Computed values

With r2SCAN+rVV10, we obtain for a shorted MFM stack of IrAl(110)/o-HfO₂(001) (Pca21)/IrAl(110) (8 cation planes thick, CsCl-type IrAl strained to fit the film, abrupt single-domain model, polarization counted from cubic fluorite, at the interface that the polarization points toward) (remark: not checked against measurements) a 2D density of O(film)···Al(electrode) close contacts of 3.8 per nm², a shortest contact distance between film O and electrode Al atoms of 1.82 Å, an average O(film)–Al(electrode) bond length of 1.89 Å, a 2D density of O(film)···Ir(electrode) close contacts of 2.5 per nm², a shortest contact distance between film O and electrode Ir atoms of 2.11 Å and an average O(film)–Ir(electrode) bond length of 2.16 Å.

With r2SCAN+rVV10, we obtain for a shorted MFM stack of IrAl(110)/o-ZrO₂(001) (Pca21)/IrAl(110) (8 cation planes thick, CsCl-type IrAl strained to fit the film, abrupt single-domain model, polarization counted from cubic fluorite, at the interface that the polarization points away from) (remark: not checked against measurements; the film reconstructed here) a 2D density of O(film)···Al(electrode) close contacts of 8.8 per nm², a shortest contact distance between film O and electrode Al atoms of 1.74 Å, an average O(film)–Al(electrode) bond length of 1.85 Å, a 2D density of O(film)···Ir(electrode) close contacts of 6.3 per nm², a shortest contact distance between film O and electrode Ir atoms of 2.05 Å and an average O(film)–Ir(electrode) bond length of 2.15 Å.

Calculations on a shorted capacitor of polar (Pca21) Hf0.5Zr0.5O2 (001) between RuAl(110) electrodes (4 cation planes thick, ordered alloy, CsCl-type RuAl strained to fit the film, abrupt single-domain model, polarization counted from cubic fluorite, at the interface that the polarization points toward) with r2SCAN+rVV10 (remark: not checked against measurements; the film reconstructed here) yield a 2D density of O(film)···Al(electrode) close contacts of 5.0 per nm², a shortest contact distance between film O and electrode Al atoms of 1.83 Å, an average O(film)–Al(electrode) bond length of 1.91 Å, a 2D density of O(film)···Ru(electrode) close contacts of 7.6 per nm², a shortest contact distance between film O and electrode Ru atoms of 2.17 Å and an average O(film)–Ru(electrode) bond length of 2.33 Å.

Calculations on a shorted MFM stack of RuAl(110)/o-HfO₂(001) (Pca21)/RuAl(110) (8 cation planes thick, CsCl-type RuAl strained to fit the film, abrupt single-domain model, polarization counted from cubic fluorite, at the interface that the polarization points away from) with r2SCAN+rVV10 (remark: not checked against measurements) yield a 2D density of O(film)···Al(electrode) close contacts of 8.9 per nm², a shortest contact distance between film O and electrode Al atoms of 1.82 Å, an average O(film)–Al(electrode) bond length of 1.88 Å, a 2D density of O(film)···Ru(electrode) close contacts of 12.7 per nm², a shortest contact distance between film O and electrode Ru atoms of 2.13 Å and an average O(film)–Ru(electrode) bond length of 2.26 Å.

With r2SCAN+rVV10, we obtain for a shorted capacitor of polar (Pca21) ZrO2 (001) between NiAl(110) electrodes (8 cation planes thick, CsCl-type NiAl strained to fit the film, abrupt single-domain model, polarization counted from cubic fluorite, at the interface that the polarization points toward) (remark: not checked against measurements; the electrode is strained by up to 7.8%; an electrode reconstructed; the film reconstructed here) a 2D density of O(film)···Al(electrode) close contacts of 8.8 per nm², a shortest contact distance between film O and electrode Al atoms of 1.83 Å, an average O(film)–Al(electrode) bond length of 1.89 Å, a 2D density of O(film)···Ni(electrode) close contacts of 1.3 per nm², a shortest contact distance between film O and electrode Ni atoms of 2.23 Å and an average O(film)–Ni(electrode) bond length of 2.23 Å.

With r2SCAN+rVV10, we obtain for a short-circuited Al(111)/wurtzite Al₀.₆₇Sc₀.₃₃N(0001)/Al(111) capacitor (8 cation planes thick, ordered alloy with zigzag chains of the rarer cation, fcc Al strained to fit the film, abrupt single-domain model, with 1/3 O added for each outermost cation at its top interface, polarized toward the top interface, at the interface that the polarization points toward) (remark: not checked against measurements; an electrode reconstructed) a 2D density of O(film)···Al(electrode) close contacts of 10.9 per nm², a shortest contact distance between film O and electrode Al atoms of 1.94 Å, an average O(film)–Al(electrode) bond length of 1.94 Å, a surface density of atomic contacts between the film's aluminum and the electrode's aluminum of 3.6 per nm², a minimum Al–Al contact distance across the film/electrode interface of 2.74 Å and an Al–Al distance averaged over contacts spanning the film–electrode interface of 2.74 Å.

Calculations on a shorted capacitor of wurtzite ZnO (0001) between Al(111) electrodes (8 cation planes thick, fcc Al strained to fit the film, single domain, at the interface that the polarization points away from) with r2SCAN+rVV10 (remark: not checked against measurements; an electrode reconstructed; an interface reacted) yield a 2D density of O(film)···Al(electrode) close contacts of 33.3 per nm², a shortest contact distance between film O and electrode Al atoms of 1.79 Å, an average O(film)–Al(electrode) bond length of 1.81 Å, a 2D density of Zn(film)···Al(electrode) close contacts of 11.1 per nm², a shortest contact distance between film Zn and electrode Al atoms of 2.49 Å and an average Zn(film)–Al(electrode) bond length of 2.51 Å.